Computed values

compound; case; functional; remark; result
2H-tungsten diselenide; N(Se)-O(Se) complex, 2H polytype, at the measured lattice, charge -1, C3v symmetry, atom: the defect's N, with 3 W and 1 O as neighbours; r2SCAN; -; "highest single-atom vibrational wavenumber with all other atoms frozen 631 cm-1; Einstein wavenumber along the intermediate principal axis (all other atoms fixed) 547 cm-1; lowest vibrational wavenumber from the single-atom partial Hessian (all other atoms frozen) 544 cm-1"
amorphous oxide with a metal composition of In:Ga:Zn = 2:1:1; "O atom (bonded to 1 In, 1 Ga and 1 Zn; 2.76 Å from the defect) at an O vacancy holding one H (charge -1; as H on metal; the missing O was bonded to 1 In, 1 Ga and 1 Zn; nearest metals Zn at 1.5 Å, Ga at 1.8 Å, In at 2.0 Å, Ga at 2.7 Å and Zn at 3.5 Å)"; LAK on r²SCAN geometries; "such values missed their lab check; a learned potential made the glass; the structure isn't a minimum in HSE06; it may ionize in a larger cell; metals trap two of the electrons, and in HSE06 such forms are almost never as stable as charge +1"; ¹⁷O quadrupolar coupling constant C_Q 3.64 MHz